Simulation summary

Nb<sub>3</sub>Ta<sub>2</sub>C<sub>2</sub>N<sub>3</sub> (space group Amm2, no. 38) / SevenNet-0 (machine-learned potential) / volume: 11.3 Å³/atom